Simulation summary

With HSE06 hybrid DFT, we obtain for a Pt dopant on an Al site (PtAl) in aluminum nitride AlN (charge +2, spin 1/2, about Cs symmetry, nucleus: Al with 4 N at 1.86 to 1.95 Å, 3.23 Å from the atom with the most spin, mean of 2 alike) (remark: the isotropic part lacks core polarization) a ²⁷Al principal hyperfine constant A$_{ii}$ (smallest in magnitude) of 11.3 MHz, a ²⁷Al principal hyperfine constant A$_{ii}$ (middle in magnitude) of 11.6 MHz and an aluminum-27 A-tensor principal value with the largest magnitude of 16.1 MHz.
Calculations on the Sn–Al complex (SnSi–AlSi) in α-quartz SiO$_2$ [P3$_2$21, #154] (total spin moment of 2 μB in the +1 charge state and 1 μB in the 0 charge state, with a metastable structure in the 0 charge state) with HSE06 hybrid DFT yield a (+1/0) CTL above the VBM of 0.17 eV and a donor ionization energy (+1/0) of 7.65 eV.
With r2SCAN ΔSCF, we obtain for the H–In complex (H$_{i}$–In$_{Ga}$) in gallium nitride GaN (charge +1, atom: Ga with 4 N at 1.91 to 2.04 Å, 2.1 Å from the defect) (remark: such values missed their lab check, which had only other elements) a Ga 2p core-level binding energy shift from the defect-free crystal of 0.75 eV, an initial-state Ga 2p binding-energy shift with respect to the pristine crystal of 0.77 eV and a core-hole screening component of the gallium 2p XPS chemical shift vs. the defect-free crystal of -0.02 eV.
With HSE06 on r2SCAN geometries (VASP), we obtain for interstitial sodium at an intrinsic stacking fault on the (111) plane of C [Fd$\bar{3}$m, #227] (charge state +1) (remark: not checked against measurements) an E$_{seg}$ at the most favorable fault site, negative for attraction to the fault of -3.124 eV.
With r2SCAN with HSE06 band edges, we obtain for interstitial Pt in Ga3AlP4 [P-43m] (an ordered alloy) (remark: a lower state may be missing; spin-orbit coupling matters here, and is left out; less sure for a partly filled d or f shell; a charge may not be stable) a (+2/+1) CTL above the VBM of 0.02 eV and a (+2/+1) CTL below the CBM of 2.27 eV.
With r2SCAN+rVV10, we obtain for one Cl2 molecule in amorphous SiO$_2$ with one OH group per six Si atoms (Si$_{36}$O$_{75}$H$_6$ model) (at the saddle point of the hop through one cell's limiting aperture, centered 2.2 Å from the closest atom of the undeformed glass, nearest contact Cl–H 2.75 Å) (remark: the glass is a bond-switching model) an overall charge on the molecule by Bader partitioning of 0.01 e, a length of the intramolecular bond (r$_{intra}$) of 1.976 Å, a largest shift in position of a host atom of 0.99 Å and a glass strain energy of 0.59 eV.
Calculations on a Bi dopant on a Zn site (BiZn) in zinc oxide ZnO (spin magnetic moments of 0 and 1 μB in charge states +3 and +2, respectively) with DD-r2SCAN (remark: one vibration describes it poorly; such barriers missed their lab check, and real ones can be far lower) yield a classical thermal barrier for electron capture from the 1D configuration-coordinate model, starting charge state +3 of 1.63 eV, a Marcus activation energy for electron capture by the defect in charge state +3 of 0.62 eV, a classical barrier to hole trapping by the defect in charge state +2, from configuration-coordinate curves of 0.20 eV and a Marcus activation energy for hole capture by the defect in charge state +2 of 0.09 eV.
With r2SCAN+rVV10, we obtain for the reaction Sr* + F* + HI(g) → SrI* + HF(g) at a top Sr atom (originally bonded to 7 F) on (111) SrF$_2$ (surface area of 1.29 nm² per cell) (remark: not checked against measurements) a reaction energy of the ligand's uptake of -0.26 eV.
Calculations on a Ga atom (bonded to 5 O at 1.91 to 2.09 Å) in non-crystalline In–Ga–Zn oxide with [In]:[Ga]:[Zn] = 4:1:1 (defect-free quenched configuration #5) with r2SCAN meta-GGA (remark: such values missed their lab check; a learned potential made the glass) yield a ⁷¹Ga quadrupolar coupling constant C_Q of -13.1 MHz and an EFG asymmetry parameter η of 0.51.
Calculations on the aqueous cleavage of the Si-H bond in Si(SiH$_3$)$_2$(OH)-H (Si cluster model) by HF with H$_3$O⁺ (associative route in 1 M pre-associated etchant with 3 extra explicit solvent waters) with PBE0-D3(BJ)/SMD//B3LYP-D4 (remark: this method missed its lab check) yield a Gibbs free energy barrier at 25 °C (largest rise from the reactants or any preceding minimum) of 64.4 kJ/mol and a common logarithm of the transition-state theory (TST) rate per bond per second with 1 molar pre-associated etchant at 25 °C of 1.5.
With r2SCAN + T-matrix and Boltzmann transport, we obtain for interstitial H in ZnInGaO4 [R3m] (ordered model, charge +1, no free-carrier scattering, 1e20 defects/cm³) (remark: this method missed its lab check on dopants that give free carriers; the defect's scattering is probably a little low; the real, disordered material conducts heat much less well; rough, as an atom is too loosely held to be harmonic) a mean defect-induced phonon scattering rate at 1 THz of 1.4 ns⁻¹ and a mean defect-induced phonon scattering rate at 1.5 THz of 13 ns⁻¹.
With RPBE + harmonic transition-state theory on rescaled r2SCAN geometries and vibrations, we obtain for S interstitial migration in W [Pm$\bar{3}$n, #223] (exposed to S$_2$ at 1 bar, extrapolated from infinite dilution, ignoring compound formation) (remark: not checked against measurements) a common logarithm of the permeability coefficient in atoms per metre per second at 100 °C of -40.8, a common logarithm of the permeability coefficient in atoms per metre per second at 400 °C of -14.9 and a common logarithm of the permeability coefficient in atoms per metre per second at 800 °C of -2.8.
Calculations on CH$_3$CH(CH$_3$)OH* → CH$_3$CH(CH$_2$)OH* + H* on Ir(111) precovered with 2.9 CH$_2$CHCH$_2$/nm² (in-plane cell area 1.03 nm²) with harmonic transition-state theory on rev-vdW-DF2 (remark: this method missed its lab check on clean surfaces' barriers; the layer rearranges into a higher form than its reference, and a lower one may exist; may be too fast, as any rise to the separated fragments isn't counted) yield a log10 of the forward rate constant in s⁻¹ at 200 °C of 4.3, a log10 of the forward rate constant in s⁻¹ at 300 °C of 5.6 and a log10 of the forward rate constant in s⁻¹ at 400 °C of 6.6.
Calculations on a recoiling P atom in InP [F-43m] (bonded to 4 In, 144-atom cell at 0 K, kicked along [0.75 0.4 1], 54° from pointing at a bonded neighbour, on a line that passes 1.4 Å from the P atom 3.9 Å ahead, one trajectory after a recoil of 10.9 eV) with r2SCAN molecular dynamics (remark: may be off, as a trajectory didn't conserve energy well) yield a kinetic energy of the primary knock-on atom at 39.92 fs of 3.54 eV, a kinetic energy of the primary knock-on atom at 59.66 fs of 1.78 eV, a kinetic energy of the primary knock-on atom at 86.82 fs of 0.86 eV, a kinetic energy of the primary knock-on atom at 133.29 fs of 0.77 eV, a kinetic energy of the primary knock-on atom at 195.83 fs of 0.69 eV and a kinetic energy of the primary knock-on atom at 289.74 fs of 0.44 eV.
With PW6B95-D3(BJ)//ωB97X-D3(BJ), we obtain for the gas-phase ligand exchange Nb(CH3)Cl4 + Al(CH3)3 → Nb(CH3)2Cl3 + Al(CH3)2Cl (remark: not checked against measurements) a molar reaction enthalpy Δ$_r$H at T = 298 K of -40.4 kJ/mol.
With DD-PBE0 on HSE06 geometries, we obtain for an Ag dopant on a Si site (AgSi) in zinc blende Si$_{0.5}$Ge$_{0.5}$ [F$\bar{4}$3m, #216] (an ordered alloy, charge -1, spin 1, about C3v symmetry, nucleus: Ge with 4 Si at 2.39 to 2.40 Å, 6.12 Å from the atom with the most spin, mean of 3 alike) (remark: the ground state is unsure; the isotropic part lacks core polarization) an isotropic ⁷³Ge hyperfine constant of -3.17 MHz and a ⁷³Ge axial hyperfine parameter b (defined by A∥ = a + 2b) of -0.64 MHz.
Calculations on the aqueous cleavage of the Si-Si bond of SiHF2-SiH3 (a cluster model of silicon) by water (helped by NH3) (3 further explicit waters, etchant at 1 mol/L, associative path) with B3LYP-D4/C-PCM (remark: this method missed its lab check) yield a Gibbs energy change at 25 °C on going from the structure at the foot of the ωB97M-V barrier to the one at its top of 63.4 kJ/mol.
Calculations on the gas-phase oxidative addition of HBr to Co(CO)$_2$(NO) to form CoHBr(CO)$_2$(NO) with PW6B95-D3(BJ)//ωB97X-D3(BJ) (remark: the same calculation in ωB97M-V missed its lab check on transition metals' reaction enthalpies; spin-contaminated; the path may end in a higher isomer of the product) yield a molar reaction enthalpy Δ$_r$H at T = 298 K of -36.5 kJ/mol.
With PBE0-D3(BJ)/SMD//B3LYP-D4, we obtain for the aqueous oxidation of the Si-H bond of Si(CH3)3-H (a cluster model of hydrogen-rich SiC or SiCO) by peracetic acid (3 further explicit waters, etchant at 1 mol/L, one-step oxidation) (remark: this method missed its lab check; B3LYP-D4 and ωB97M-V disagree, so the saddle may be misplaced) a Gibbs free energy barrier at 25 °C (largest rise from the reactants or any preceding minimum) of 99.9 kJ/mol and a log₁₀(k$_{TST}$/s⁻¹) per bond (25 °C, [etchant] = 1 M) of -4.7.
Calculations on the Ga–Ga complex (GaMg–GaMg) in magnesium oxide MgO (charge 0, atom: Ga with 6 O at 2.23 to 2.39 Å, part of the defect) with PBEsol ΔSCF on r2SCAN geometries (remark: such values missed their lab check, which had only other elements) yield a Ga 2p XPS chemical shift vs. Ga on the Mg site (q = +1) of -2.15 eV.
With r2SCAN meta-GGA, we obtain for a Zn atom (bonded to 4 O; 3.21 Å from the defect) at interstitial H (charge -1; as a hydroxyl; nearest metals Zn at 2.6 Å, In at 2.7 Å, Ga at 2.8 Å, Zn at 2.8 Å and In at 2.8 Å) in non-crystalline In–Ga–Zn oxide with [In]:[Ga]:[Zn] = 5:1:6 (remark: not checked against measurements; a learned potential made the glass; it may ionize in a larger cell; metals trap two of the electrons, and in HSE06 such forms are almost never as stable as charge +1; without the cell's charged background, about 0.2 eV higher per unit of positive charge; with the core hole its sign may differ) an initial-state contribution to the Zn 1s binding energy shift from the average over Zn atoms in the defect-free film of 0.36 eV and a ΔE$_B$(Zn 1s, initial state) with respect to the same site in the defect-free cell of 0.09 eV.
Calculations on interstitial H in amorphous In2O3 (in cells of 150 atoms) (150-atom sample no. 4) with HSE06 hybrid DFT (remark: a learned potential made the glass; not checked against measurements; the RPA puts such levels lower in energy) yield a +1/-1 charge-state transition level measured downward from the CBM (each charge at its preferred site, non-hydride configurations excluded at -1) of -1.57 eV and an E$_{CBM}$ − ε(+1/-1), each charge state in its own ground-state site of -0.98 eV.
With r2SCAN meta-GGA, we obtain for Si-on-Hf substitution near the interface between an orthorhombic Hf$_{0.5}$Zr$_{0.5}$O$_2$(100) overlayer and amorphous SiO$_2$ (depth 6.3 Å in o-Hf$_{0.5}$Zr$_{0.5}$O$_2$ (from interface 1), 7-fold O-coordinated site) (remark: one site in one model; a metastable level in HSE06; involves a charge at which the stack's own anions bond to each other; the same calculation in HSE06 missed its lab check) a Fermi energy, from the orthorhombic Hf$_{0.5}$Zr$_{0.5}$O$_2$ VBM, at which charge states +2 and +1 are equally stable of 0.35 eV.
With r2SCAN+rVV10, we obtain for the (101) surface of rutile (P42/mnm) GeO2 (with water at a chemical potential of -1.5 eV from a free molecule's energy at 0 K, lowest termination found) (remark: this method missed its lab check) a γ$_s$ of 1.75 J/m².
Calculations on an ordered monolayer of the phosphonic acid C8H19O3P (R-PO(OH)2 → RPO3H* + ½ H2, R = octyl) on bare TiC(100) (3.57 molecules per nm², 1 per cell) with rev-vdW-DF2 (remark: not checked against measurements) yield an energy of reaction per attached molecule starting from the unfunctionalised substrate and the gas (negative if downhill) of -2.39 eV, an areal reaction energy ΔE/A (uncoated surface and gas as reference, ΔE < 0 favorable) of -8.5 eV/nm² and a substrate work function before coating of 4.72 eV.
Calculations on the reaction chd* → cyclo[CH2CHCHCHCHCH]* + H* on Rh(111) precovered with 9.9 F per nm² (1.01 nm² cell, chd: 1,3-cyclohexadiene) with r2SCAN+rVV10//rev-vdW-DF2 (remark: the same calculation in rev-vdW-DF2 missed its lab check on clean surfaces' barriers; any barrier to entering the layer is left out; the slab's lower magnetic state isn't used) yield an E$_{TS}$ relative to the gas-phase reactant of -2.80 eV.
Calculations on an ordered monolayer of the alkyne C8H6 (R-C≡CH → RCC* + ½ H2, R = phenyl) on bare Pt(111) (5 molecules per nm², 2 per cell) with r2SCAN+rVV10 on rev-vdW-DF2 geometries (remark: this kind of calculation missed its lab check; such changes were mostly too negative; includes a rearrangement of the surface) yield a WF shift vs. uncoated substrate of -2.56 eV.
Calculations on thermal ALD of MoSi2 on Si-terminated hexagonal MoSi2(10-11) from Mo(N(CH3)2)4, then SiH2I2 (doses: 10 Pa for 2 s then 100 Pa for 10 s, with 5 s purges) with a mean-field microkinetic model on optB88-vdW//rev-vdW-DF2 (worse than guessing on published processes) (remark: this model missed its lab check; growth from the precursor alone may be false; the model has no sink for the precursor's carbon, so any that stays limits growth; saturation is unsure, as dense layers rebuild the surface; unlimited, CVD-like growth from an endless supply of gas, off the film's composition, with solid MoC favoured; the precursor alone deposits more if its residues can form a compound; not yet steady) yield a net areal density of Mo atoms added per cycle at 300 °C of 400 atoms/nm² and a net areal density of Si atoms added per cycle at 300 °C of 8.2 atoms/nm².
With transition-state theory on HSE06-D3(BJ)//r2SCAN+rVV10 with a ωB97M-V cluster correction, we obtain for the reaction Ge-H* + TiCl4 → Ge-TiCl3* + HCl (ligand exchange on a hydrogen-ended surface) on Ge(111) whose outermost Ge atoms each hold one H (A = 1.25 nm² per surface cell) (remark: not checked against measurements) a log10 of the gas-surface reaction rate in s⁻¹ per free site at a reactant gas pressure of 1 Torr and 100 °C of -16.9, a log10 of the gas-surface reaction rate in s⁻¹ per free site at a reactant gas pressure of 1 Torr and 200 °C of -13.0, a log10 of the gas-surface reaction rate in s⁻¹ per free site at a reactant gas pressure of 1 Torr and 300 °C of -10.4, a log10 of the gas-surface reaction rate in s⁻¹ per free site at a reactant gas pressure of 1 Torr and 400 °C of -8.5, a base-10 logarithm of the rate constant (s⁻¹) at 100 °C, with the adsorbed state as the initial state of -11.1 and a base-10 logarithm of the rate constant (s⁻¹) at 200 °C, with the adsorbed state as the initial state of -6.1.
Calculations on an In atom (bonded to 5 O; 3.98 Å from the defect) at an O vacancy (charge +2; the missing O was bonded to 4 In; nearest metals In at 2.2 Å, In at 2.3 Å, In at 2.4 Å, In at 2.8 Å and Zn at 3.2 Å) in a-In-Zn-O (cation ratio In:Zn = 1:1) with r2SCAN meta-GGA (remark: such values missed their lab check, which had only other elements; a learned potential made the glass) yield an indium-115 quadrupolar coupling C_Q of 224 MHz and an EFG asymmetry parameter η of 0.13.
Calculations on a Ga vacancy near the interface between Al$_2$O$_3$ and As-terminated In$_{0.5}$Ga$_{0.5}$As(001) (5.4 Å into the In$_{0.5}$Ga$_{0.5}$As from interface 1, the upper As-terminated (001) face of In$_{0.5}$Ga$_{0.5}$As against Al$_2$O$_3$, site bonded to 4 As) with HISS (remark: one site in one model; the defect moves or rebonds away from this site; the same calculation in HSE06 missed its lab check) yield an effective Hubbard correlation energy U of the defect at charge +2 of -0.49 eV.
With r2SCAN meta-GGA, we obtain for an O atom (bonded to 3 Ga; 3.06 Å from the defect) at interstitial H (charge -1; as a hydroxyl; nearest metals Ga at 2.4 Å, Ga at 2.4 Å, Ga at 2.6 Å, Ga at 2.6 Å and Ga at 2.6 Å) in amorphous Ga$_2$O$_3$ (a-Ga$_2$O$_3$) (remark: such values missed their lab check; a learned potential made the glass; metals trap two of the electrons; includes a lasting rearrangement of the glass) a ¹⁷O QCC (C_Q) of 6.04 MHz and an EFG asymmetry parameter η of 0.41.